First-principles data

formula; system; method; remark; log10(kf/s⁻¹) at 200 °C; log10(kf/s⁻¹) at 300 °C; log10(kf/s⁻¹) at 400 °C
dissociation of adsorbed SiH2I2 into adsorbed SiH2I and I on Mo(111); -; harmonic transition-state theory on optB88-vdW//rev-vdW-DF2; "the same calculation in rev-vdW-DF2 missed its lab check on barriers; it probably has a faster way to split; the saddle is mainly another motion than the bond's breaking; a reactant or product has no intact minimum; further bonds break past the saddle"; 12.6; 12.6; 12.6
N2O* decomposition to N2* and O* on the (111) face of iridium carrying 3.1 acetylacetonate groups per square nanometer; 1.61 nm² cell, acac: acetylacetonate; harmonic transition-state theory on optB88-vdW//rev-vdW-DF2; "the same calculation in rev-vdW-DF2 missed its lab check on clean surfaces' barriers; an adsorbed state may be short-lived; the layer has a lower arrangement that the search missed; the search may have missed a lower arrangement of the layer"; 13.0; 13.0; 13.1